First-principles data

Task: estimate the r²SCAN+rVV10 result for Dy4BIBr4 in C2/m.
Answer: shortest Dy–B distance 2.48 Å, shortest Dy–Br distance 2.86 Å and shortest Dy–I distance 3.19 Å

Q: What does r²SCAN+U give for Cs3Pu4Cl12 in Im-3?
A: The shortest Pu–Cl distance is 2.83 Å and the shortest Cs–Cl distance is 3.61 Å.

Q: What does r²SCAN+rVV10 give for triclinic C20H14SSe in P-1?
A: The shortest C–H distance is 1.08 Å, the shortest H–S distance is 1.35 Å, the minimum C–C interatomic distance is 1.38 Å and the shortest C–Se distance is 1.99 Å.

Task: estimate the r2SCAN meta-GGA result for tetragonal CaPt2Ga2 in P4/nmm.
Answer: shortest Pt–Ga distance 2.49 Å and shortest Ca–Pt distance 3.18 Å

Task: estimate the r²SCAN+rVV10 result for triclinic C20H19N in P-1.
Answer: shortest C–H distance 1.08 Å, shortest C–N distance 1.33 Å and minimum C–C interatomic distance 1.39 Å

Task: estimate the r²SCAN+rVV10 result for triclinic C14H14BrN in P-1.
Answer: shortest C–H distance 1.08 Å, shortest C–N distance 1.28 Å, minimum C–C interatomic distance 1.35 Å and shortest C–Br distance 1.91 Å

Task: estimate the r2SCAN meta-GGA result for tetragonal ZnGaAlSe4 in I-4.
Answer: shortest Al–Se distance 2.41 Å, shortest Ga–Se distance 2.43 Å and shortest Zn–Se distance 2.46 Å

Q: What does r2SCAN meta-GGA give for tetragonal ScNi2Zn4 in I4/mmm?
A: The minimum Zn–Zn interatomic distance is 2.44 Å, the minimum Ni–Ni interatomic distance is 2.45 Å and the shortest Sc–Zn distance is 2.68 Å.